Calculated properties

We ran rev-vdW-DF2 on breakdown of MoO2(CH3)Br already adsorbed on molybdenum (111) into MoO2Br* and CH3* (remark: this method puts whole depositions too far uphill) and found that its reaction energy for separately adsorbed reactants and products is -0.32 eV.